crystal & case & functional & remark & ionization energy [eV] \\
\hline
Pb₂SSe & sheet & HSE06@PBE & - & 4.53 \\
PtS₂ (platinum disulfide) & sheet & hybrid DFT (HSE06) & - & 7.06 \\
HfSSe & sheet & DFT (PBEsol) & - & 5.71 \\
V₂S₃Se & sheet, cell parameters taken from Mo₂S₃Se & DFT (r2SCAN) & doubtful & 5.94 \\